Computed values

Q: What does r2SCAN meta-GGA give for an In atom (bonded to 5 O; 3.11 Å from the defect) at an O vacancy holding two H (charge 0; as two H on metals; the missing O was bonded to 1 In and 3 Zn; nearest metals Zn at 1.9 Å, Zn at 1.9 Å, In at 2.1 Å, Zn at 2.2 Å and In at 3.6 Å) in amorphous In-Ga-Zn oxide (In:Ga:Zn = 5:1:6) (remark: not checked against measurements; a learned potential made the glass; with the core hole its sign may differ)?
A: The initial-state chemical shift of the In 1s binding energy from its mean in the defect-free film is 0.30 eV and the initial-state ΔBE(In 1s) vs. the same atom without the defect is 0.09 eV.

Q: What does r2SCAN+rVV10 give for a wurtzite AlN(0001) thin-film capacitor with its top and bottom Mo(110) electrodes shorted together (8 cation planes thick, bcc Mo strained to fit the film, abrupt single-domain model, polarized from bottom to top, with one N moved from the film's outermost layer into the electrode at the bottom interface, one per 42 Å², neutral cell) (remark: not checked against measurements)?
A: The defect-induced change in total Bader electron population of the bottom electrode's host atoms is -0.56, the number of electrons donated by the defect to the top electrode's own atoms (Bader analysis) is -0.12, the Bader charge of the moved N is -1.35 e and the depth of the moved N past the electrode's first metal plane is 1.06 Å.

Q: What does DFT (PBEsol) give for HfO₂ in the polar orthorhombic Pca2_1 structure with Y replacing 12.5% and Ti replacing 6.25% of the cations, charge-balanced by vacancies on 3.12% of the O sites (stress-free, one quasi-random Hf26Y4Ti2O62 cell, single domain, axis 1 the long one and 3 along the polarization as counted from fluorite) (remark: not checked against measurements; the polar phase is strongly distorted)?
A: The d33 is -1.0 pm/V, the d31 is -0.9 pm/V, the d32 is -0.8 pm/V, the d15 is 0.3 pm/V, the d24 is 10.2 pm/V and the d33,f with in-plane substrate clamping, along c is -1.58 pm/V.

Q: What does HSE06 hybrid DFT give for wurtzite-type AlN with scandium on 25% of the cation sites, segregated to every second (0001) plane (stress-free, Al36Sc12N48 cell, single domain)?
A: The C11 is 333 GPa, the C12 is 139 GPa, the C13 is 127 GPa, the C33 is 268 GPa and the C44 is 98 GPa.

Task: estimate the transition-state theory on ωB97M-V//r2SCAN+rVV10 result for the reaction [C6H5N]H* + Hf(NMe2)4 → [C6H5N]Hf(NMe2)3* + HNMe2 (Hf(NMe2)4 = tetrakis(dimethylamido)hafnium) at a full inhibitor layer of aniline (bound by aniline + OH* → C6H6N* + H2O; 4.2 per nm²), less one molecule per cell, on amorphous HfO₂ with 6.7 OH per 100 Å² of surface (1.19 nm² cell, gas at 10 Pa) (remark: not checked against measurements; one patch of a glass that a learned potential made; with estimated vibrations).
Answer: log k (base 10, k in s⁻¹) for the surface reaction from the adsorbed state at 250 °C -4.3

Q: What does r2SCAN+SOC + Boltzmann transport with a constant mean free path give for SrAu5 [P6/mmm] (r2SCAN structure) (remark: the same calculation in r2SCAN missed its lab check)?
A: The Hall carrier density at 295 K from the absolute value of the average Hall coefficient is 1.95 ×10²² cm⁻³ and the 295 K Hall mobility per nm of MFP is 2.21 cm²/(V s).

Task: estimate the HSE06 hybrid DFT result for O vacancy with added H near the amorphous SiO₂/amorphous InGaZnO₄ interface (3.3 Å into the amorphous InGaZnO4 from interface 1) (remark: one site in one model; one charge is only metastable; the glass itself may hold the carrier; the passivant doesn't stay bonded at the defect; includes a wider rearrangement of the stack; its depth differs with its charge; this method missed its lab check).
Answer: (+3/+1) charge transition level above the VBM of amorphous InGaZnO₄ 2.74 eV

Task: estimate the transition-state theory on rev-vdW-DF2//r2SCAN+rVV10 result for the reaction [C2H5O]* + MoO2Cl2 → Cl* + [C2H5O]MoO2Cl at a full inhibitor layer of ethanol (bound by EtOH → C2H5O* + ½ H2; 5.4 per nm²) on Co (0001), bare (1.47 nm² cell, gas at 10 Pa) (remark: not checked against measurements; from a constrained structure, not a true saddle; the top may be a constrained point on the way into the layer; with estimated vibrations).
Answer: common logarithm of the rate coefficient for the reverse process (per second) at 400 °C 2.6 and log10 of the reaction probability at 400 °C -4.7

Q: What does r2SCAN + Landauer transport give for the Σ11 (7 7 10)/(1 1 14)[1-10] asymmetric tilt grain boundary in bcc Mo (remark: this method missed its lab check; may not be converged)?
A: The specific resistance is 1.00 fΩ m², the mean electron reflection probability for incidence from the (7 7 10) grain is 54.4 %, the mean electron reflection probability for incidence from the (1 1 14) grain is 55.5 % and the Landauer–Büttiker conductance per unit area is 0.5493 ×10¹⁵ S/m².

Q: What does rev-vdW-DF2 give for CH₃N(ads) → CH₂N(ads) + H(ads) on the W(110) surface (remark: this method missed its lab check)?
A: The intrinsic activation energy of the surface step, from the adsorbed reactant is 0.52 eV.

Task: estimate the r2SCAN+rVV10 result for layered hexagonal Al₀.₈₃Sc₀.₁₇N alloyed with Gd (4.17% of the cation sublattice), flat layers imposed (stress-free, one quasi-random Al38Sc8Gd2N48 cell).
Answer: ECN of N 4.4 and average length of bonds to N 1.990 Å

Task: estimate the HSE06 hybrid DFT result for Fᵢ diffusion in c-boron monoarsenide (path: the lowest for long-range travel, charge -1) (remark: not checked against measurements).
Answer: migration energy ΔEm 0.90 eV